Calculated properties

Crystal & System & Theory & Magnetic moment within the As's atomic spheres (at 142.08 fs) [μB] & Magnetic moment within the As's atomic spheres (at 178.83 fs) [μB] \\
\hline
clean InAs(110) & recoil ejection of As from the surface, single trajectory, topmost As bonded to 3 In atoms of the slab and given 6.863 eV of kinetic energy along the outward normal, 1.57 nm² supercell, T = 0 K & r²SCAN molecular dynamics & 1.20 & 1.25 \\